Simulation summary

Q: What does HSE06 give for the (010) surface of Ag5Cu4 [Fmm2] (17.6 Å film)?
A: The density of states within about 0.2 eV of the Fermi level is 0.206 states/eV per atom.

Task: estimate the TASK result for a nanosheet of Ge1 Mn1 Se4 [P2/m] (2L).
Answer: work function 5.62 eV

Task: estimate the HSE06 result for Ni1 Pd5 Sn8 [P1].
Answer: theoretical band gap 0.00 eV

Task: estimate the r2SCAN result for the (100) surface of SrRh2Sn2 [P4/nmm] (4.5 Å film).
Answer: work function 3.60 eV

Q: What does r2SCAN give for Au2 Ba1(100) surface [I4_1/amd] (8.9 Å slab)?
A: The density of states within about 0.2 eV of the Fermi level is 0.428 states/eV per atom.

Q: What does HSE06 give for ordered In0.4Al0.6P [Cm]?
A: The theoretical widest gap near the Fermi level is 2.227 eV and the theoretical gap between filled and empty levels is 2.227 eV.

Q: What does PET-OMat-S+D3(BJ) (machine-learned potential) give for a neutral I vacancy in SrCaNI [P63mc] (32-atom cell, from the pure elements)?
A: The defect formation energy is 3.71 eV.

Task: estimate the SevenNet-0 (machine-learned potential) result for Ag3 Cu1 O8 Sc4 [Imm2].
Answer: bulk modulus 126 GPa

Q: What does PBEsol give for Co2 Ge3 La4 Si1 [Cm]?
A: The volume is 22.1 Å³/atom.

Q: What does HSE12s give for Ge2 Mn1 [Fmmm]?
A: The density of states within about 0.4 eV of the Fermi level is 0.372 states/eV per atom, the spin polarisation near the Fermi level is -21.45 % and the largest spin moment on one atom is 3.779 μB.

Task: estimate the PBEsol result for Nb1 Pt2(110) surface [I4/mmm] (4.8 Å slab).
Answer: density of states within about 0.2 eV of the Fermi level 0.763 states/eV per atom

Task: estimate the SG4 result for Ag5 Au4 In1(100) surface [C2/m] (21.7 Å slab).
Answer: theoretical band gap 0.00 eV

Task: estimate the HSE12 result for Co8 Fe2 Mn1 Ni1 [Cmm2].
Answer: net moment 2.13 μB/atom

Task: estimate the OFR2 result for a neutral Sn-site vacancy (site 6 of 6) in Cd1 O8 Sn6 Zn1 [Pm] (32-atom cell, chemical potentials of the pure elements) (remark: doubtful: it includes the strain energy of another functional's geometry).
Answer: defect formation energy 1.90 eV

Q: What does r2SCAN give for In1 Sb1?
A: The theoretical gap between filled and empty levels is 0.017 eV.

Task: estimate the r2SCAN result for the (11-20) surface of Ge3C [R-3m] (7.3 Å film).
Answer: surface energy 0.84 J/m2

Task: estimate the BEEF-vdW result for Cl6 Ge1 Mn1 Tl2 [R-3] (remark: not the ground state).
Answer: net moment 0.50 μB/atom

Q: What does r2SCAN give for W substituting for Hf in Hf1 Mg1 Zn1 Zr1 [P4mm] (site fraction 1/8)?
A: The substitution energy is 1.23 eV.

Task: estimate the r2SCAN result for a neutral Y-on-Zn antisite in Ga2 Y3 Zn1 [P-3m1] (36-atom cell, chemical potentials of the pure elements).
Answer: defect formation energy 1.63 eV

Q: What does PET-OMat-S (machine-learned potential) give for C4 Hf2 Si1 Zr1 [P3m1]?
A: The bulk modulus is 152 GPa.

Task: estimate the PBEsol result for As1 Br6 K1 Li2 [R-3].
Answer: theoretical band gap 3.12 eV

Q: What does r²SCAN+rVV10 give for Ga1 Rh5 S8 [F222]?
A: The density of states within about 0.4 eV of the Fermi level is 0.312 states/eV per atom.

Q: What does r2SCAN give for Ga1 Ir2 Si1 Y1(100) surface [P4/nmm] (4.1 Å slab)?
A: The work function is 4.22 eV.

Q: What does r2SCAN give for Cd1 Sn3 Te4 [P4/mmm] (remark: doubtful: the k-mesh, or the interpolation on it, may be too coarse)?
A: The density of states within about 0.2 eV of the Fermi level is 0.129 states/eV per atom.

Q: What does MGGAC give for a sheet of Ta3TeI7 [P63mc] (1 layer) (remark: doubtful)?
A: The mean electron mass is 2.28 m_e.

Task: estimate the PET-OMAD-S (machine-learned potential) result for Al3 In1 P3 Sb1(11-20) surface [R3m] (10.1 Å slab).
Answer: surface energy 0.71 J/m2

Q: What does r2SCAN give for a neutral Ni-on-Cu antisite (site 2 of 3) in Ni4Cu3Al [Pmm2] (32-atom cell)?
A: The mean outward shift of the defect site's first shell of neighbours is -0.011 Å and the largest shift of a host atom is 0.044 Å.

Task: estimate the optB86b-vdW result for In1 Pd2 Y2(100) surface [P4/mbm] (15.3 Å slab).
Answer: work function 3.49 eV

Task: estimate the HISS result for a (100) film of TiCoPtGa (about 10 Å thick).
Answer: density of states within about 0.2 eV of the Fermi level 0.460 states/eV per atom

Task: estimate the SevenNet-l3i5 (machine-learned potential) result for Cl substituting for O (next to 2 Zr) in Ba3 O9 Ta1 Zr2 [P-3m1] (site fraction 1/18).
Answer: substitution energy 4.16 eV

When YVO4 (I41/amd) is measured, the band gap is 3.8 eV.
Task: estimate the DD-PBE0 result for zircon-type YVO4.
Answer: theoretical widest gap near the Fermi level 5.044 eV and theoretical gap between filled and empty levels 5.044 eV

Q: What does r²SCAN+SOC give for Al2 Pd8 Sb1(100) surface [C2/m] (13.2 Å slab)?
A: The work function is 4.51 eV.